DFT results

[PBE+D3(BJ)] BiVSe4 (P2/m) (remark: doubtful: the cell's symmetry or starting geometry may have kept it from a lower structure): net magnetization = 0.1 μB/atom
[PBE] VNbO4 (P21/c): net magnetization = 0.3 μB/atom
[LAK] Cr2AsPS8, 2D sheet: net magnetization = 0.5 μB/atom
[rVV10] CoPd5I2 (I4/mmm), 2D sheet, 2-layer stack: net magnetization = 0.5 μB/atom
[HSE03] NiBr2 (R-3m), 2D sheet, 1-layer slab: net magnetization = 0.7 μB/atom
[r2SCAN] L10 NiPt, (101) surface plane, film thickness 8.7 Å: net magnetization = 0.7 μB/atom
[PBE] PdNiAg2 (Pmmm), (110) surface plane, film thickness 9.1 Å: net magnetization = 0.1 μB/atom
[PBEsol] TiCrSe2 (P-3m1), (11-20) surface, 5.4 Å film: net magnetization = 1.1 μB/atom
[r2SCAN] DyAlO3 (R-3c): net magnetization = 1.0 μB/atom
[PBEsol] NiFe (P4/mmm), (110) surface, 3.4 Å film: net magnetization = 1.8 μB/atom
[LDA] Co2B (I4/mcm), (101) surface, 6.5 Å film: net magnetization = 0.7 μB/atom
[PBE] alpha-MnTe (P63/mmc), (10-10) surface plane, film thickness 7.3 Å (remark: not the ground state): net magnetization = 2.0 μB/atom
[PBEsol] Fe3PtPdNi (Amm2), (010) surface plane, film thickness 3.7 Å: net magnetization = 1.8 μB/atom
[LDA] FeCo2Zn (P4/mmm): net magnetization = 1.3 μB/atom
[PW91] Heusler TiCo2Mn, (110) surface plane, film thickness 8.3 Å (remark: doubtful): net magnetization = 1.1 μB/atom
[PBE] ZnO, (110)-oriented film, approximately 10 Å thick, with Ni on the outermost Zn sites: net magnetization = 0.3 μB/atom